## CaMg5Ga2(010) slab (Immm), 12.6 Å film
BEEF-vdW results
remark: doubtful: it includes the strain energy of another functional's geometry
surface energy per unit area: 0.74 J/m²

## Pt2Pd3Cu(110) slab (P4/mmm), 7.8 Å film
PET-OMat-S (machine-learned potential) results
surface energy per unit area: 1.67 J/m²

## Cu2Zn3(100) slab (Fdd2), 6.5 Å film
r²SCAN results
remark: doubtful: the cells may differ in a second way, such as a distortion that only some of them made, so their differences needn't come from the stated change
surface energy per unit area: 1.05 J/m²

## LaCrS3 (Pnma), (001) surface, 13.0 Å film
r2SCAN+rVV10 results
surface energy per unit area: 1.04 J/m²

## VPd2Au(11-20) slab (R3m), 8.3 Å film
MACE-MPA-0 (machine-learned potential) results
surface energy per unit area: 1.38 J/m²

## Sr3BeN2O(110) slab (P4/mmm), 7.9 Å film
BEEF-vdW results
remark: doubtful: it includes the strain energy of another functional's geometry
surface energy per unit area: 0.58 J/m²

## Co2Pt6Ni(010) slab (Fmmm), 16.8 Å film
EAM (force field) results
surface energy per unit area: 2.52 J/m²

## Rh3GeBi2 (Cmc21), (100) surface, 5.8 Å film
HSE results
remark: doubtful: it includes the strain energy of another functional's geometry
surface energy per unit area: 0.82 J/m²

## La3Au2Si4(010) slab (C2/m), 8.5 Å film
r²SCAN results
surface energy per unit area: 1.21 J/m²

## HfPdCu(110) slab (I4mm), 7.1 Å film
GGA-PBEsol results
surface energy per unit area: 1.76 J/m²

## U2W(100) slab (I4/mmm), 5.1 Å film
r²SCAN results
surface energy per unit area: 2.37 J/m²

## HfPd8Al2(001) slab (Immm), 18.2 Å film
SOGGA results
remark: doubtful: it includes the strain energy of another functional's geometry
surface energy per unit area: 1.91 J/m²

## NbWMo4(100) slab (Cmm2), 7.9 Å film
r²SCAN results
surface energy per unit area: 3.48 J/m²

## Ti4Nb4Rh(110) slab (I4/mmm), 13.6 Å film
GGA-PBEsol results
surface energy per unit area: 2.27 J/m²

## SrCaPtAu (F-43m), (110) surface, 7.6 Å film
r2SCAN+rVV10 results
remark: doubtful: it includes the strain energy of another functional's geometry
surface energy per unit area: 0.82 J/m²

## Sc4InGeC2 (P-6m2), (11-20) surface, 8.2 Å film
MACE-MPA-0 (machine-learned potential) results
surface energy per unit area: 1.34 J/m²

## HfTiMoPd(110) slab (P4mm), 4.6 Å film
mBEEF results
surface energy per unit area: 1.97 J/m²

## IrF3(11-20) slab (R-3c), 9.9 Å film
r²SCAN results
surface energy per unit area: 1.41 J/m²

## BaCoTe2O8 (C2/m), (100) surface, 8.5 Å film
GGA-PBEsol results
surface energy per unit area: 0.20 J/m²

## MgAuAg3 (Cmcm), (010) surface, 10.4 Å film
MACE-MPA-0 (machine-learned potential) results
surface energy per unit area: 0.83 J/m²

## Au2Pd3Sn2(001) slab (C2/m), 19.6 Å film
HSE results
remark: doubtful: it includes the strain energy of another functional's geometry
surface energy per unit area: 0.89 J/m²

## Zr3Zn4In2(010) slab (C2/m), 8.8 Å film
PET-OMat-S (machine-learned potential) results
surface energy per unit area: 1.22 J/m²

## Li4BaAs2(11-20) slab (R-3m), 11.1 Å film
HSE results
surface energy per unit area: 0.74 J/m²

## Ca3ZnAl3Ge2(10-10) slab (P-62m), 6.0 Å film
BEEF-vdW results
remark: doubtful: it includes the strain energy of another functional's geometry
surface energy per unit area: 0.98 J/m²